## GaAl3Rh8Fe2Ag2 (space group I4/mmm, #139)
hybrid DFT (HSE06) results
remark: doubtful: it includes the strain energy of another functional's geometry
formation energy referenced to the P4/mmm phases of AgFeRh4Al2 and AgFeRh4Ga2: 4.106 meV/atom